{"compound": "Si(OH)₃(CH₃) + H₂O reaction yielding CH₄ + Si(OH)₄ in water", "system": "1 mol dm⁻³ in pure water, undissociated forms, no explicit solvent", "method": "DLPNO-CCSD(T)/CBS//B3LYP-D4 plus ωB97M-V/SMD solvation", "remark": "checked against only a few measurements", "ΔG_rxn at 25 °C [kJ/mol]": -100.1}